| Crystal | Case | Method | Remark | Saddle-point energy measured from the neutral passivated site and a gas-phase NH₃ molecule at infinite separation [eV] |
|---|---|---|---|---|
| Si dangling bond back-bonded to three C atoms near the interface of SiO₂ on the polar (0001) and (000-1) faces of 4H-SiC | 0.8 Å into the 4H-SiC from interface 1, the Si face, (0001), of 4H-SiC against SiO2, total charge 0, reaction: Si-H + NH3 → Si-NH2 + H2 | HISS | one path at one site in one model; the bonds that change differ from those named; more than one step, with one saddle converged; not checked against measurements | 2.31 |
| silicon dangling bond back-bonded to three nitrogen atoms near the interface of Si₃N₄ on polar GaN faces | 5.1 Å into the amorphous Si3N4 from interface 2, the N face, (000-1), of GaN against Si3N4, total charge 0, reaction: among the atoms of Si-H + NH3, a step that breaks Si-H, Si-H and N-H and forms Si-H, Si-H and H-N | HISS | one path at one site in one model; a more direct path may be much lower; not checked against measurements | 2.53 |
| SiO₂/Si(001) interface | Si dangling bond (backed by three Si, a model of the Pb1 centre) near the interface, 0.6 Å into the Si from interface 2, total charge 0, reaction: Si-H + NH3 → Si-NH2 + H2 | RPBE | one path at one site in one model; an end point may not be fully relaxed; more than one step, with one saddle converged; not checked against measurements | 2.40 |